Task: estimate the TASK result for a C dangling bond (backed by three Si) near the interface of SiO2 on 4H-SiC(11-20) (0.9 Å into the 4H-SiC from interface 1) (remark: one site in one model; shallow levels aren't counted).
Answer: equilibrium charge state for E_F = E_VBM of 4H-SiC 0.00 e and stable charge state for E_F at the 4H-SiC conduction band minimum -1 e